Calculated properties

DFT-r2SCAN gives the (100) Ga$_{4}$NPAs$_{2}$ surface (I$\bar{4}$2m) (8.0 Å thin film) a mean distance to the closest neighbouring atom of 2.134 angstrom, a separation of the film's two opposite outermost atomic planes of 5.973 angstrom and a minimum atomic pair distance r$_{min}$ of 1.909 angstrom.

DFT-r2SCAN gives the (101) CuYbSb$_{2}$ surface (P4/nmm) (11.7 Å thin film) a mean distance to the closest neighbouring atom of 2.774 angstrom, a separation of the film's two opposite outermost atomic planes of 11.20 angstrom and a minimum atomic pair distance r$_{min}$ of 2.492 angstrom.

DFT-r2SCAN gives the (100) IrLaGeN surface (P4/nmm) (8.1 Å thin film) a mean distance to the closest neighbouring atom of 2.147 angstrom, a separation of the film's two opposite outermost atomic planes of 6.673 angstrom and a minimum atomic pair distance r$_{min}$ of 1.908 angstrom.

DFT-r2SCAN predicts that the (10$\bar{1}$1) Pt$_{6}$CaB$_{2}$ surface (P6/mmm) (3.6 Å thin film) has a mean distance to the closest neighbouring atom of 2.188 angstrom, a separation of the film's two opposite outermost atomic planes of 1.983 angstrom and a minimum atomic pair distance r$_{min}$ of 2.076 angstrom.